PBE run on AlCoAg (100) surface in I4mm, tetragonal, 7.2 Å thick finished: density of states within about 0.2 eV of the Fermi level = 0.990 states/eV per atom
AM05 run on CuCo (100) surface in C2/m, monoclinic, 8.1 Å thick finished: density of states within about 0.2 eV of the Fermi level = 0.958 states/eV per atom, spin polarisation near the Fermi level = -61.65 %, largest spin moment on one atom = 1.631 μB
PW91 run on IrNbSi (001) surface in Pnma, orthorhombic, 10.9 Å thick finished: density of states within about 0.2 eV of the Fermi level = 0.698 states/eV per atom
PBEsol run on fluorite-type cobalt disilicide (111) surface, 15.3 Å thick finished: density of states within about 0.2 eV of the Fermi level = 0.470 states/eV per atom
PBEsol run on CoFeB (110) surface in Fmmm, orthorhombic, 3.5 Å thick finished: density of states within about 0.2 eV of the Fermi level = 0.808 states/eV per atom, spin polarisation near the Fermi level = -44.77 %, largest spin moment on one atom = 2.404 μB
PBEsol run on orthorhombic chromium monoboride (001) surface, 5.8 Å thick finished: density of states within about 0.2 eV of the Fermi level = 0.767 states/eV per atom, spin polarisation near the Fermi level = 25.41 %
PBE run on GaSn in I-4m2, (100) surface, 8.3 Å film finished: density of states within about 0.2 eV of the Fermi level = 0.691 states/eV per atom
PBEsol run on NbTaAsP (010) surface in Imm2, orthorhombic, 5.1 Å thick finished: density of states within about 0.2 eV of the Fermi level = 0.928 states/eV per atom
PBEsol run on W4Mo in R-3m, (0001) surface, 13.7 Å film finished: density of states within about 0.2 eV of the Fermi level = 0.564 states/eV per atom
LDA run on Pb2Al2ZrCa (100) surface in I4mm, tetragonal, 4.3 Å thick (remark: doubtful) finished: density of states within about 0.2 eV of the Fermi level = 0.743 states/eV per atom
LDA run on Al2W (100) surface in Cmmm, orthorhombic, 3.7 Å thick finished: density of states within about 0.2 eV of the Fermi level = 0.806 states/eV per atom
PBEsol run on 3R-niobium diselenide in R3m, rhombohedral, isolated sheet, layer count 4 finished: density of states within about 0.2 eV of the Fermi level = 0.875 states/eV per atom
LDA run on CoP in Pnma, (100) surface, 10.0 Å film finished: density of states within about 0.2 eV of the Fermi level = 0.592 states/eV per atom
PBE run on Ni2MnSi, (110)-cut slab, thickness of about 8 Å, with substitution of the outermost Mn by V finished: density of states within about 0.2 eV of the Fermi level = 0.997 states/eV per atom, spin polarisation near the Fermi level = 28.91 %, largest spin moment on one atom = 3.324 μB
PBE run on L12 Pd3La (111) surface, 7.3 Å thick finished: density of states within about 0.2 eV of the Fermi level = 0.455 states/eV per atom
r2SCAN run on Cu5Ni2 (100) surface in C2/m, monoclinic, 12.4 Å thick finished: density of states within about 0.2 eV of the Fermi level = 0.592 states/eV per atom
PBE run on PdNiGe2 (010) surface in Pmn2_1, orthorhombic, 11.3 Å thick finished: density of states within about 0.2 eV of the Fermi level = 0.457 states/eV per atom
PBEsol run on α-molybdenum diboride finished: density of states within about 0.2 eV of the Fermi level = 0.482 states/eV per atom, mean Fermi velocity = 6.579 10⁵ m/s
PBE run on Pd3Co (111) surface in Pm-3m, cubic, 4.5 Å thick finished: density of states within about 0.2 eV of the Fermi level = 1.524 states/eV per atom, spin polarisation near the Fermi level = -71.57 %, largest spin moment on one atom = 2.178 μB
optB86b-vdW run on Al2CuNi (110) surface in P4/mmm, tetragonal, 6.2 Å thick finished: density of states within about 0.2 eV of the Fermi level = 0.430 states/eV per atom
PBE run on Zr2CN (10-10) surface in P-3m1, trigonal, 11.2 Å thick finished: density of states within about 0.2 eV of the Fermi level = 0.538 states/eV per atom
PBEsol run on NbGaSi2 (001) surface in P2_1, monoclinic, 10.0 Å thick finished: density of states within about 0.2 eV of the Fermi level = 0.407 states/eV per atom
PBEsol run on titanium phosphide (11-20) surface in P6_3/mmc, hexagonal, 3.5 Å thick finished: density of states within about 0.2 eV of the Fermi level = 0.588 states/eV per atom
PBE run on SnTi3 (111) surface in Pm-3m, cubic, 4.8 Å thick finished: density of states within about 0.2 eV of the Fermi level = 2.040 states/eV per atom